Calculations on monoclinic Mg₂CdZnTe₄ (Cm) (-0.5% uniaxial strain along [001]) with GLLB-SC yield a mean electron effective mass of 0.17 electron masses.

Calculations on trigonal Lu₂InGaC₂O₂ (P3m1) with HLE17 yield a mean electron effective mass of 0.40 electron masses.